r2SCAN gives the (010) surface plane of Cd2SnSiN4 (space group Pmn2_1, No. 31) a surface energy γ of 1.15 J/m².

r2SCAN predicts that the (02-21) surface of LaMg2Ni9 (space group R-3m) has a surface energy γ of 1.77 J/m².

LDA gives the (120) surface plane of Ca2InPN4 (space group Pmn2_1, No. 31) a surface energy γ of 1.07 J/m².

PBEsol predicts that the (0001) surface plane of VMoC (space group P3m1, No. 156) has a surface energy γ of 2.81 J/m².

LDA gives the (100) surface plane of Ta2S (space group Pbcm, No. 57) a surface energy γ of 1.29 J/m².

r2SCAN predicts that the (02-21) surface of Sr3PbNiO6 (space group R-3c) has a surface energy γ of 1.10 J/m².

r²SCAN+rVV10 gives the (103) surface plane of HfCd7Sb16 (space group I222, No. 23) (remark: perhaps lowered by a distortion) a surface energy γ of 0.45 J/m².

r²SCAN+rVV10 gives the (111) surface of ThNbGe2 (space group Pnma) a surface energy γ of 1.59 J/m².